{"compound": "YPd₃ contact on Ge(111)", "method": "r2SCAN", "interface energy per unit area [J/m²]": 0.16}